* ZrSn3S5Te3 in P3m1, I substituting for S (site 1 of 5), 1 in 15: r2SCAN+D3(BJ) mean density of states in a window of roughly ±0.4 eV centred on E_F 0.232 states/eV per atom
* C11b PdTi2, point defect Y_Ti, substituted fraction x = 1/18: HSE06 mean density of states in a window of roughly ±0.4 eV centred on E_F 0.532 states/eV per atom
* MoN2Ti2Zr in P2/m: r2SCAN+SOC mean density of states in a window of roughly ±0.4 eV centred on E_F 0.466 states/eV per atom
* Nb2PtS8Sn, 2D sheet: GFN1-xTB (tight binding) mean density of states in a window of roughly ±0.4 eV centred on E_F 0.588 states/eV per atom
* AuBa2Ca in R3m: BEEF-vdW mean density of states in a window of roughly ±0.4 eV centred on E_F 1.134 states/eV per atom
* P2Pt5 in C2/c: v2-sregTM mean density of states in a window of roughly ±0.4 eV centred on E_F 0.424 states/eV per atom
* CSb2Ti6 in P-62m, point defect Si_C, substituted fraction x = 1/6: LDA mean density of states in a window of roughly ±0.4 eV centred on E_F 0.911 states/eV per atom
* Ca2PdPt3Zn4 in P-4m2, point defect Au_Zn (site 2 of 3), substituted fraction x = 1/16: r2SCAN+D3(BJ) mean density of states in a window of roughly ±0.4 eV centred on E_F 0.290 states/eV per atom
* AlMg5Pt6 in Immm: PBEsol+SOC mean density of states in a window of roughly ±0.4 eV centred on E_F 0.234 states/eV per atom
* Cu3Au-type MnPt3: LDA mean density of states in a window of roughly ±0.4 eV centred on E_F 0.933 states/eV per atom, spin polarisation near the Fermi level 36.52 %, largest local spin magnetic moment μ_spin 3.658 μ_B; vs expt.: ordered moment 3.64 μB (Cu3Au type, for Mn)
* In3Pd2 in P-3m1, point defect Re_Pd, substituted fraction x = 1/12: LDA (remark: doubtful) mean density of states in a window of roughly ±0.4 eV centred on E_F 0.359 states/eV per atom
* CoGaGe in P4/nmm, Au substituting for Co, 1 in 8: BEEF-vdW mean density of states in a window of roughly ±0.4 eV centred on E_F 0.440 states/eV per atom, spin polarisation near the Fermi level -7.28 %, total spin magnetic moment of the cell 4.446 μ_B, largest local spin magnetic moment μ_spin 0.679 μ_B
* Pd2Ge in P31m, Mn substituting for Ge (site 1 of 2), 1 in 9: r2SCAN+rVV10 mean density of states in a window of roughly ±0.4 eV centred on E_F 0.292 states/eV per atom, spin polarisation near the Fermi level 7.28 %, total spin magnetic moment of the cell 4.843 μ_B, largest local spin magnetic moment μ_spin 4.205 μ_B
* Mg10LaPd2 in P-1: mBEEF mean density of states in a window of roughly ±0.4 eV centred on E_F 0.489 states/eV per atom
* Bi2Te3-type indium sesquitelluride, point defect Al_In, substituted fraction x = 1/14: HSE06+D3(BJ) mean density of states in a window of roughly ±0.4 eV centred on E_F 0.192 states/eV per atom
* MgTi4S8 in R-3m: HSE03 mean density of states in a window of roughly ±0.4 eV centred on E_F 0.367 states/eV per atom